r2SCAN+rVV10 run on I41md NbP(001) on Cmcm BaPdS2(010) (remark: this method failed a lab check: work of separation) finished: work of separation W_sep = 0.54 J/m2
r2SCAN+rVV10 run on PmPaSe4 (C2/m) (remark: 4f levels left out) finished: SOC-corrected formation energy = -1.762 eV per atom
r2SCAN+rVV10 run on As1 O2 (P1̄, no. 2) finished: 1D u_rms(As) at 298 K = 0.092 angstrom, 1D u_rms(O) at 298 K = 0.108 angstrom
r2SCAN with HSE06 band edges run on Ba1 Hf1 N2 (P4/nmm, no. 129), La_Ba center, at the chemical potential limit most favorable to the defect (remark: further charges may be stable) finished: defect formation enthalpy with the Fermi energy at midgap = -0.53 eV
r2SCAN shifted to the HSE06 gap run on Na4AgPd3O8 (C2/m) finished: linear absorption coefficient (direct transitions, 589 nm) = 19 per μm
r2SCAN + SOC run on I4 Pb1 V1 (C2/m, no. 12) finished: Pb orbital moment for magnetization along [1 0 −0.40] = -0.003 μ_B, V orbital moment for magnetization along [1 0 −0.40] = 0.021 μ_B
r2SCAN+rVV10 run on Cl5 Na1 Os1 (C2/c, no. 15) finished: osmium electric field gradient (Vzz) = -18.9 ×10²¹ V/m², (Vxx − Vyy)/Vzz at the Os site = 0.60
r2SCAN run on Ir2 La1 O2 P2 Y1 (P4mm, no. 99) finished: iridium electric field gradient (Vzz) = 1.73 ×10²¹ V/m², (Vxx − Vyy)/Vzz at the Ir site = 0.11, Ir NQCC (absolute value) = 34.0 MHz, highest ν_NQR(Ir) = 17.1 MHz